According to PBEsol, a (110) thin film of ordered Cd₀.₅Zn₀.₅S (~10 Å thick ({21-30} of the parent hexagonal lattice)) has a lattice parameter along the a axis of 6.456 Å, a lattice constant b of 10.45 Å, a ⟨dNN⟩ of 2.321 Å and an out-of-plane distance between the outermost atoms of 10.43 Å. At the HSE06 level, the Zn_Sn defect in Y₁₀In₃Sn₃ in No. 189 (substitution level 1/6) shows a mean density of states in a window of roughly ±0.4 eV centred on EF of 0.570 states/eV per atom. According to TM, the F_S defect in NbS in No. 164 (substitution level 1/18) (remark: doubtful: it includes the strain energy of another functional's geometry) has a ΔE_sub of -0.36 eV. According to PBEsol, a (110)-oriented surface of PdCu₄Zn₅ in No. 123 (film 8.3 angstroms in thickness) has a calculated band-gap energy of 0.00 eV. At the DD-r2SCANH level, Al₇As₅Sb₂ in No. 119 shows a calculated largest spacing between adjacent energy levels near the Fermi level of 1.858 eV and a calculated occupied-unoccupied gap of 1.858 eV. At the HSE12+SOC level, a (110)-oriented surface of TiNi₂Ga in No. 123 (film 6.4 angstroms in thickness) (remark: doubtful) shows a mean density of states in a window of roughly ±0.2 eV centred on EF of 0.504 states/eV per atom. At the PBEsol level, Sc₂ZrGaN in No. 123 shows a mean density of states in a window of roughly ±0.4 eV centred on EF of 0.502 states/eV per atom. According to PET-OMat-S (machine-learned potential), Ba₂Ir₂AlIn₇ in No. 10 has a polycrystalline shear modulus in the Voigt-Reuss-Hill approximation of 28.50 GPa, a VRH-averaged elastic modulus E of 71.63 GPa, a max. Γ phonon freq. (computed cell) of 412.5 cm^-1, a formation energy referenced to the Pmma phases of BaIrIn₄ and BaIrAl₄ of -28.72 meV atom⁻¹, a Poisson's ratio from the Hill-averaged bulk and shear moduli of 0.257 and a polycrystalline longitudinal elastic wave velocity vl of 3.280 km s⁻¹. At the HSE12s level, a (001)-oriented surface of NaCuF₃ in No. 62 (film 8.1 angstroms in thickness) shows an electron affinity χ of 2.83 eV. At the evGW0@r2SCAN level, the Zn_Hg defect in AgHg₂AlSe₄ in No. 121 (substitution level 1/8) shows a calculated largest spacing between adjacent energy levels near the Fermi level of 0.756 eV and a calculated occupied-unoccupied gap of 0.756 eV. According to r2SCAN, the V_Ca⁰ defect in CaAuZn₃ in No. 15 (30-atom host supercell, chemical potentials taken from the elemental phases) has an E_form of 2.83 eV. According to r2SCAN+SOC, La₂Pd₄Zn₃Hg in No. 21 (remark: doubtful: it includes the strain energy of another functional's geometry) has a formation energy referenced to the I4/mmm phases of LaPd₂Zn₂ and LaPd₂Hg₂ of 3.398 meV atom⁻¹. According to HSE06, a (100)-oriented surface of MnZn₂N₃ in No. 36 (film 4.7 angstroms in thickness) (remark: not the ground state; doubtful: this k-mesh is coarse for a metal) has an electron affinity χ of 3.89 eV. At the r2SCAN level, the (110) surface of Hf2Zn2Ga in Cmmm (8.0 Å film) shows a ⟨dNN⟩ of 2.658 Å, a separation of the film's two opposite outermost atomic planes of 6.649 Å and a minimum interatomic distance of 2.393 Å. According to HSE06+D3(BJ), HfSnSSe₃ in No. 6 (remark: doubtful) has a calculated band-gap energy of 0.33 eV. According to HSE06, the Ba_Ca⁰ defect in BaCaZnTe₃ in No. 63 (36-atom host supercell, chemical potentials taken from the elemental phases) has an E_form of 0.02 eV. According to LDA, the Ge_Sb defect in ordered ScAs₀.₅Sb₀.₅ in No. 166 (substitution level 1/7) (remark: doubtful: it includes the strain energy of another functional's geometry) has a ΔE_sub of 0.69 eV. At the BLYP level, Cu₂GeSSe₂ in No. 36 (remark: doubtful: the gap is so narrow that the bands may be inverted) shows an electron band mass of 0.07 m0. At the PBEsol+D3(BJ) level, the (010) surface of lithium azide (LiN3) in C2/m (8.2 Å film) shows an E_vac − E_VBM of 5.70 eV. According to MACE-MPA-0 (machine-learned potential), CaMgIn in Pnma has a heat of formation of -0.34 eV atom⁻¹. At the OFR2 level, CaLaAuGe in No. 216 shows a mean density of states in a window of roughly ±0.4 eV centred on EF of 0.291 states/eV per atom. At the r2SCAN level, the Hg_Al defect in TiNb₂Ru₄Al in No. 166 (substitution level 1/4) shows a lattice parameter along the a axis of 4.390 Å, a cell parameter along the c axis of 21.58 Å, an average distance from the impurity site to the 8 nearest atoms of 2.774 Å and a per-atom volume change ΔV/V0 of 1.292 %. At the r2SCAN level, SnPb5S3Se3 in Cm shows a strong-absorption onset (α = 10 μm⁻¹) of 1.619 eV, a 589 nm reflectivity of 46.67 %, an index of refraction at 589 nm of 4.997, an imaginary part of the refractive index at 589 nm of 1.232, an index of refraction at 193 nm of 0.878 and an imaginary part of the refractive index at 193 nm of 1.572. According to PBEsol, TlIn₇Te₄ in No. 8 has an In–neighbour distance averaged over the 6 closest atoms of 3.133 Å and a Tl–neighbour distance averaged over the 6 closest atoms of 3.218 Å.